r2SCAN run on orthorhombic B₃TiW [#63] finished: volume per atom = 9.2 Å³ per atom